Calculated properties

| Formula | Space group | Case | Method | Longest As–neighbour distance in the first coordination sphere [Å] | Strain averaged over the two transverse directions [%] |
|---|---|---|---|---|---|
| Al6AsP5 | Cm | +2% uniaxial deformation along [001] | r2SCAN | 2.456 | -0.478 |